Simulation summary

BiNiSbO₆ (P4₂nm) | r2SCAN+U (remark: without LO-TO splitting) | highest zone-center phonon 737 cm⁻¹
BaAl(BO₃)F₂ (P6₃/m) | r2SCAN | formation energy -3.5 eV per atom
KIO₃ (R3c) | r2SCAN (remark: signs depend on the cell's orientation) | piezoelectric stress coefficient (e15) 0.41 C/m² | piezoelectric stress coefficient (e22) 0.04 C/m² | piezoelectric stress coefficient (e31) 0.48 C/m² | piezoelectric stress coefficient (e33) 1.36 C/m²
chalcopyrite ZnSiP₂ (I4̄2d), hole carriers | HSE06 + SOC | Seebeck coefficient at 300 K (doping 1e+18 per cm³) 470 μV/K | Seebeck coefficient at 300 K (doping 1e+19 per cm³) 288 μV/K | Seebeck coefficient at 300 K (doping 1e+20 per cm³) 151 μV/K | Seebeck coefficient at 300 K (doping 1e+21 per cm³) 54 μV/K
ordered Sr₀.₇₅Ca₀.₂₅S (P4/mmm), T/K = 600 | r2SCAN+rVV10 | lattice thermal conductivity within one 100 nm grain (a) 3.2 W/(m K) | lattice thermal conductivity within one 100 nm grain (b) 3.2 W/(m K) | lattice thermal conductivity within one 100 nm grain (c) 2.1 W/(m K)
Ba2Bi2O5 (P21/c), holes | HSE06 + SOC | highest power factor over relaxation time (300 K) 9.3 ×10¹⁰ W/(m K² s) | highest power factor over relaxation time (600 K) 22 ×10¹⁰ W/(m K² s) | highest power factor over relaxation time (900 K) 27 ×10¹⁰ W/(m K² s)
chalcopyrite AgGaS₂ (I4̄2d) | r2SCAN | electron Frohlich coupling 0.403 | electron polaron binding 15 meV | electron polaron mass 0.19 m_e | hole Frohlich coupling 0.843 | hole polaron binding 32 meV | mean longitudinal polar phonon 38 meV
BiIrTe (P213) | r2SCAN | static dielectric constant 31
Ca₃ZnCoO₆ (C2/c) | r2SCAN+U | mean phonon frequency (Ca) 225 cm-1 | mean phonon frequency (Zn) 167 cm-1 | mean phonon frequency (Co) 358 cm-1 | mean phonon frequency (O) 403 cm-1
ordered Hf₀.₇₅Zr₀.₂₅O₂ (I4̄2m), electrons as charge carriers | HSE06 + SOC | Seebeck coefficient at 900 K (doping 1e+18 per cm³) -764 μV/K | Seebeck coefficient at 900 K (doping 1e+19 per cm³) -565 μV/K | Seebeck coefficient at 900 K (doping 1e+20 per cm³) -369 μV/K | Seebeck coefficient at 900 K (doping 1e+21 per cm³) -183 μV/K
Zn₃MnS₄ (P3m1), T/K = 600 | r2SCAN | lattice thermal conductivity 8.5 W/(m K) | isotopically pure lattice thermal conductivity 8.6 W/(m K) | lattice thermal conductivity in 100 nm grains 4.5 W/(m K) | lattice thermal diffusivity 4.2 mm²/s | isochoric heat capacity 2.01 MJ/(m³ K) | heat capacity weighted anharmonic linewidth percent of frequency 4.0
Re₃As₇ (Im3̄m) | r2SCAN | phonon-limited resistivity at 300 K 440 μΩ cm